{"formula": "cesium potassium manganese phosphide (CsKMn2P2)", "sg": "P4/nmm, tetragonal", "xc": "r²SCAN", "largest atomic moment [μB]": 3.90, "magnetisation [T]": 0.00, "lead of parallel spins over the best other order [meV per magnetic atom]": -437}
{"formula": "lanthanum chromium technetium oxide (La5Cr3Tc3O18)", "sg": "P1, triclinic", "xc": "r2SCAN+U", "largest atomic moment [μB]": 2.33, "magnetisation [T]": 0.00, "lead of parallel spins over the best other order [meV per magnetic atom]": -129}
{"formula": "NOCl2", "sg": "P21, monoclinic", "xc": "PBE+D3", "net magnetic moment [μB per atom]": 0.00}
{"formula": "BaSr2B2N4", "sg": "I4/mmm", "xc": "r2SCAN+rVV10", "volume [Å³ per atom]": 16.7}
{"formula": "rhodium platinum bismuth telluride (RhPtBi3Te)", "sg": "P21, monoclinic", "xc": "r²SCAN", "volume [Å³ per atom]": 24.7}
{"formula": "iron oxybromide", "sg": "Pca21, orthorhombic", "xc": "r2SCAN+U+rVV10", "density [g/cm³]": 3.86, "energy above competing phases [meV/atom]": 96}
{"formula": "KLi2WO3F3", "sg": "P21/m, monoclinic", "xc": "r2SCAN+rVV10", "theoretical least direct gap [eV]": 4.67}
{"formula": "actinium tantalum oxide (AcTaO4)", "sg": "C2/c, monoclinic", "xc": "PBEsol, fully quasi-harmonic", "mean linear thermal expansion at 300 K in the full quasi-harmonic approximation by PBEsol [10⁻⁶/K]": 11.8}
{"formula": "NaLuO2", "sg": "I41/amd", "xc": "r²SCAN", "volume [Å³ per atom]": 12.7}
{"formula": "Sc-Re-Fe compound Sc2Re3Fe", "sg": "P63/mmc, hexagonal", "xc": "r²SCAN", "formation energy [eV per atom]": -0.30}
{"formula": "gadolinium oxytelluride", "sg": "I4/mmm, tetragonal", "xc": "PBE", "density [g/cm³]": 7.85, "energy above competing phases [meV/atom]": -121, "cohesive energy [eV/atom]": 6.13}
{"formula": "sodium copper telluride (NaCuTe)", "sg": "P4/nmm, tetragonal", "xc": "an optimally tuned hybrid with spin-orbit coupling", "theoretical band gap [eV]": 1.97}
{"formula": "Ba3AsI3", "sg": "P21/m, monoclinic", "xc": "r²SCAN", "formation energy [eV per atom]": -1.89}
{"formula": "TaW2", "sg": "Fmmm", "xc": "r²SCAN", "net magnetic moment [μB per atom]": 0.00}
{"formula": "NaTlSeS2", "sg": "Cmc21, orthorhombic", "xc": "r2SCAN+rVV10", "net magnetic moment [μB per atom]": 0.00}
{"formula": "manganese thorium fluoride (MnThF6)", "sg": "Pmn21, orthorhombic", "xc": "r2SCAN+U", "formation energy [eV per atom]": -3.88}